Simulation summary

Calculations on CsRbSnF4 (I4mm) with r²SCAN+rVV10 shifted to the HSE06 gap yield a long-wavelength refractive index of 1.61, a high-frequency dielectric constant ε∞ of 2.59, a refractive index at 589 nm of 1.64, a birefringence Δn at long wavelengths of 0.054, a birefringence value (Δn) at λ = 589 nm of 0.068 and an Abbe number (νd) of 26.

Calculations on Li2PaWO6 (lithium protactinium tungsten oxide) (P-1, No. 2) with r2SCAN yield a Pa magnetic moment of 0.15 μB and a W magnetic moment of 0.36 μB.

With r²SCAN+rVV10, we obtain for KU2Se6 (potassium uranium selenide) (Immm, No. 71) a K 3p orbital occupancy per atom of 6.0, a centroid of the occupied K 3p PDOS (EF = 0) of -14.09 eV, a U 6d orbital occupancy per atom of 2.4, a U 5f orbital occupancy per atom of 2.8, a centroid of the occupied U 5f PDOS (EF = 0) of -0.90 eV and a Se 4p orbital occupancy per atom of 4.3.

Calculations on ZrCoRhZn intermetallic (F-43m, No. 216) with r2SCAN yield a mean Bader charge on zirconium atoms of 1.58 e, a mean Bader charge on cobalt atoms of -0.46 e, a mean Bader charge on rhodium atoms of -1.21 e and a mean Bader charge on zinc atoms of 0.09 e.